First-principles data

[HSE06] CuAuAgSn2 (P3m1, trigonal): lowest Γ-point phonon frequency excluding acoustic modes (imaginary reported as negative) = 25.30 cm⁻¹
[PET-MAD-S 1.6 (machine-learned potential)] BaSrPb2Se4 (P2/m): E_form = -1.53 eV atom⁻¹
[HSE06] SnPb4Se5 (R-3m, rhombohedral), ε_[1-100] = +2.4%, uniaxial: calculated smallest direct gap = 0.587 eV
[MACE-MPA-0 (machine-learned potential)] Ti2Pt6B (Fm-3m, cubic): Hill-averaged shear modulus GH = 32.48 GPa, Hill Young's modulus EH = 92.64 GPa, elastic stiffness constant C11 = 296.7 GPa, elastic stiffness constant C12 = 164.4 GPa, elastic stiffness constant C44 = 19.30 GPa, Poisson's ratio νH in the Hill approximation = 0.426